Calculated properties

C6H18Si2Te (C2/c) by SG4 -> hole mass (harmonic mean over directions) 3.406 m_e